According to DFT (r2SCAN), monoclinic RhNi₃Si₄ in Pm has an average Ni Bader charge of -0.44 e, an average Rh Bader charge of -1.03 e and an average Si Bader charge of 0.59 e.
At the DFT (r2SCAN) level, hexagonal Co₆YAs₄ in P6̄m2 shows an average Y Bader charge of 1.71 e, an average Co Bader charge of 0.11 e and an average As Bader charge of -0.59 e.
At the DFT (r2SCAN) level, Ca2HfTiO6 in P21/c shows an average Ca Bader charge of 1.60 e, an average Hf Bader charge of 2.66 e, an average Ti Bader charge of 2.37 e and an average O Bader charge of -1.37 e.
At the DFT (r2SCAN) level, Sc6FeCo5 in Immm shows an average Sc Bader charge of 1.41 e, an average Fe Bader charge of -1.23 e and an average Co Bader charge of -1.45 e.
At the DFT (r2SCAN) level, orthorhombic CaBa₃O₄ in Amm2 shows an average Ba Bader charge of 1.48 e, an average Ca Bader charge of 1.52 e and an average O Bader charge of -1.49 e.
According to r²SCAN+U, MnSb4O6Cl2 in P212121 has an average Mn Bader charge of 1.56 e, an average Sb Bader charge of 1.95 e, an average O Bader charge of -1.31 e and an average Cl Bader charge of -0.75 e.
According to r²SCAN+U+rVV10, HfVCl6 in P-31c has an average Hf Bader charge of 2.49 e, an average V Bader charge of 1.45 e and an average Cl Bader charge of -0.66 e.
At the DFT (r2SCAN) level, thoreaulite (Ta₂SnO₆) shows an average Sn Bader charge of 1.51 e, an average Ta Bader charge of 3.03 e and an average O Bader charge of -1.26 e.
According to DFT (r2SCAN), trigonal Al₂AgNi₃Zr₂ in P3m1 has an average Zr Bader charge of 1.63 e, an average Ni Bader charge of -1.63 e, an average Ag Bader charge of -1.27 e and an average Al Bader charge of 1.44 e.
According to r²SCAN+U+rVV10, monoclinic iron tetrafluoride in P2₁/c has an average Fe Bader charge of 2.25 e and an average F Bader charge of -0.56 e.
At the r²SCAN+rVV10 level, orthorhombic YbSmSe₃ in Cmcm shows an average Sm Bader charge of 1.87 e, an average Yb Bader charge of 1.74 e and an average Se Bader charge of -1.20 e.
According to DFT (r2SCAN), cubic GaNi₆Ge in Fm3̄m has an average Ni Bader charge of -0.11 e, an average Ga Bader charge of 0.45 e and an average Ge Bader charge of 0.23 e.
According to DFT (r2SCAN), tetragonal ZnPdNbTi in P4mm has an average Ti Bader charge of 1.05 e, an average Nb Bader charge of -0.12 e, an average Pd Bader charge of -0.87 e and an average Zn Bader charge of -0.07 e.
According to DFT (r2SCAN), PrNi2Ge2 in I4/mmm has an average Pr Bader charge of 1.58 e, an average Ni Bader charge of -0.32 e and an average Ge Bader charge of -0.46 e.
At the DFT (r2SCAN) level, monoclinic Ni₁₉Si₁₂ in C2 shows an average Ni Bader charge of -0.34 e and an average Si Bader charge of 0.54 e.
At the r²SCAN+rVV10 level, monoclinic GaBa₂SbO in P2₁/m shows an average Ba Bader charge of 1.35 e, an average Ga Bader charge of 0.11 e, an average Sb Bader charge of -1.42 e and an average O Bader charge of -1.39 e.
According to DFT (r2SCAN), YAuSe2 in Ima2 has an average Y Bader charge of 1.93 e, an average Au Bader charge of -0.15 e and an average Se Bader charge of -0.89 e.
At the DFT (r2SCAN) level, tetragonal IrCo₂Hf in P4/mmm shows an average Hf Bader charge of 1.67 e, an average Co Bader charge of -0.14 e and an average Ir Bader charge of -1.39 e.
At the r²SCAN+rVV10 level, monoclinic Rb₆BrF₅ in C2/m shows an average Rb Bader charge of 0.87 e, an average Br Bader charge of -0.80 e and an average F Bader charge of -0.88 e.
According to r²SCAN+rVV10, C12H12O7 in P-1 has an average C Bader charge of 0.52 e, an average H Bader charge of 0.18 e and an average O Bader charge of -1.21 e.
At the DFT (r2SCAN) level, orthorhombic Ti₃Gd₂Ge₄ in Pnma shows an average Gd Bader charge of 1.40 e, an average Ti Bader charge of 1.22 e and an average Ge Bader charge of -1.61 e.
At the DFT (r2SCAN) level, tetragonal VNb₈ in I4/mmm shows an average Nb Bader charge of -0.02 e and an average V Bader charge of 0.19 e.
According to r²SCAN+rVV10, monoclinic AgRb₂SbS₄ in P2₁/c has an average Rb Bader charge of 0.83 e, an average Ag Bader charge of 0.39 e, an average Sb Bader charge of 1.64 e and an average S Bader charge of -0.92 e.
According to r²SCAN+rVV10, monoclinic Y₄La₃Te₈ in C2/m has an average La Bader charge of 1.53 e, an average Y Bader charge of 1.72 e and an average Te Bader charge of -1.43 e.